Calculated properties

Crystal  Symmetry  Method  Remark  Mixing energy relative to CaSe and SrSe in the P63/mmc structure [meV atom⁻¹]
CaSe6Sr5  P-62m  r2SCAN0  doubtful: it includes the strain energy of another functional's geometry  6.373
Ca5Se6Sr  P-62m  LDA  doubtful: it includes the strain energy of another functional's geometry  6.774